First-principles data

- CoRuAl₂ in No. 123, +1.5% axial strain in the [001] direction: MACE-MPA-0 (machine-learned potential) mean atomic volume 12.8 Å^3/atom
- zinc telluride, under uniaxial strain of +3% in the [110] direction, other dimensions fixed: DFT-PBE ⟨d_NN⟩ 2.691 angstrom, distance from zinc to the closest atom in its first coordination shell 2.691 angstrom, longest Zn bond length in the first coordination shell 2.716 angstrom
- Hf₂V in No. 187: revPBE (remark: doubtful: it includes the strain energy of another functional's geometry) formation energy per atom 0.24 eV per atom
- ordered Cd₀.₅Hg₀.₅S₀.₅Se₀.₅ in No. 160, 4 GPa: Stillinger-Weber (force field) (remark: without LO-TO splitting) highest optical phonon frequency at Γ 376 cm^-1
- ordered Sc₀.₅In₀.₅N in No. 123, 1.5 GPa: DFT-PBE calculated E_g 0.44 eV
- La₂TiN₂S₂ in No. 187: DFT-PBEsol (remark: doubtful: it includes the strain energy of another functional's geometry) formation energy per atom -1.43 eV per atom
- ZrTi2N3 in C2/m, -2.4% biaxial strain in the (010) plane: DFT (LDA) density of states within about 0.4 eV of the Fermi energy 0.374 states/eV per atom
- B₂NP in No. 187, 1 GPa: GFN1-xTB (tight binding) (remark: doubtful: it relaxed to a cell whose proportions differ from the given one's by over 8%) m_e* 1.03 m0